Calculated properties

## ordered Si0.5Ge0.5 (P63/mmc, No. 194)
LDA results
cell volume per atom: 17.2 Å³/atom

## CaBe3O4 (Amm2, No. 38)
SevenNet-0 (machine-learned potential) results
cell volume per atom: 9.8 Å³/atom